{"compound": "Sr2AgZn", "space_group": "P4/mmm, No. 123", "system": "(110) surface, film thickness 8.2 Å", "method": "HSE", "calculated band gap [eV]": 0.00}
{"compound": "WTiSiGe3", "space_group": "C2, No. 5", "system": "(100) surface, film thickness 6.3 Å", "method": "r²SCAN", "work function [eV]": 4.51}
{"compound": "Cu3AsS2Se2", "space_group": "Fmm2, No. 42", "system": "germanium-on-arsenic substitution, substitution level 1/4", "method": "LDA", "remark": "doubtful: it includes the strain energy of another functional's geometry", "substitution energy [eV]": -1.14}
{"compound": "Nb5MoC6", "space_group": "P-62m, No. 189", "method": "OFR2", "energy of formation [eV/atom]": -0.28}